First-principles data

compound; method; remark; κAF at room temperature [W/(m K)]; thermal diffusivity (300 K) [mm²/s]
glassy Si–Al–Zr–O–N (22.9 at.% Si, 11.6 at.% Al, 4.3 at.% Zr, 40.4 at.% O and 20.8 at.% N); r²SCAN+rVV10; "a learned potential made the glass; this method failed its lab check; its conductivities tend to be low"; 1.06; 0.501